N5 Sc3 Y2(010) surface in Immm, orthorhombic, 4.7 Å film / GGA-PBEsol / surface energy 1.1 J/m2
C1 Mo1 Ti1(11-20) surface in P3m1, trigonal, 7.5 Å film / PET-OMAD-S (machine-learned potential) / surface energy 3.3 J/m2
W3Mo2 in C2/m, (100) surface, 3.5 Å film / GGA-PBE / surface energy 3.4 J/m2
half-Heusler ZrPdSn(110) surface, 4.5 Å film / vdW-DF-cx (remark: doubtful: it includes the strain energy of another functional's geometry) / surface energy 1.8 J/m2
Cu1 Ni1 Sb2(11-20) surface in P-3m1, trigonal, 8.1 Å film / r2SCAN meta-GGA / surface energy 0.8 J/m2
In3AsSb2 in P-3m1, (10-10) surface, 10.6 Å film / r2SCAN meta-GGA (remark: doubtful: it includes the strain energy of another functional's geometry) / surface energy 0.6 J/m2
Mg1 S1 Se1 Zn1(11-20) surface in R3m, rhombohedral, 4.0 Å film / GGA-PBE / surface energy 0.3 J/m2
Al1 As2 Ga2 N1(100) surface in Imm2, orthorhombic, 5.6 Å film / GGA-PBE (remark: doubtful: it includes the strain energy of another functional's geometry) / surface energy 0.7 J/m2
Cd1 Mg1 O4 Zn2(010) surface in Amm2, orthorhombic, 12.0 Å film / GGA-PBE / surface energy 2.2 J/m2
LiInO2 in R-3m, (11-20) surface, 9.5 Å film / GGA-PBE (remark: doubtful: it includes the strain energy of another functional's geometry) / surface energy 1.3 J/m2
WMoSi4 in C2/m, (100) surface, 12.1 Å film / GGA-PBE (remark: doubtful: it includes the strain energy of another functional's geometry) / surface energy 2.4 J/m2
pyrite-type SiP2(001) surface in Pa-3, cubic, 5.7 Å film / optB88-vdW (remark: doubtful: it includes the strain energy of another functional's geometry) / surface energy 0.6 J/m2
N3 Nb5 V1(010) surface in Cm, monoclinic, 9.1 Å film / PET-OMat-S (machine-learned potential) / surface energy 2.4 J/m2
galena (PbS) in Fm-3m, (001) surface, 17.7 Å film / GGA-PBEsol / surface energy 0.2 J/m2
B2 LiAg(110) surface, 6.7 Å film / PW91 (remark: doubtful: it includes the strain energy of another functional's geometry) / surface energy 0.6 J/m2
rutile GeO2(100) surface, 6.6 Å film / PBE+D3(BJ) (remark: doubtful: it includes the strain energy of another functional's geometry) / surface energy 1.2 J/m2